Computed values

r2SCAN run on ScGa₂ (P6/mmm, hexagonal) finished: shear modulus G = 59 GPa, Young's modulus of elasticity = 146 GPa